Formula & Space group & Case & Method & Remark & Result \\
\hline
TiSiSb & No. 129 & (100) face, film 9.0 angstroms in thickness & hybrid DFT (HSE06) & doubtful: the k-mesh, or the interpolation on it, may be too coarse & DOS within ~0.2 eV of E$_F$ 0.531 states/eV per atom \\
RhPtNi2 & P4mm & - & mBEEF & - & DOS within ~0.2 eV of E$_F$ 1.075 states/eV per atom; ⟨v$_F$⟩ 3.516 10⁵ m/s; spin polarisation in the vicinity of the Fermi level -31.05 %; maximum spin magnetic moment on a single atom 0.915 μ_B \\
CaRhGa$_3$ & No. 107 & (100) face, film 12.6 angstroms in thickness & DFT-PBEsol & doubtful: the cell's symmetry or starting geometry may have kept it from a lower structure & DOS within ~0.2 eV of E$_F$ 0.572 states/eV per atom \\
V$_8$Cr & No. 139 & - & DFT-PBEsol & - & DOS within ~0.2 eV of E$_F$ 1.559 states/eV per atom; G$_{Hill}$ 38.43 GPa; Young's modulus (Voigt–Reuss–Hill average) 108.5 GPa; elastic modulus C$_{11}$ 318.8 GPa; elastic modulus C$_{12}$ 148.9 GPa; elastic modulus C$_{13}$ 146.7 GPa \\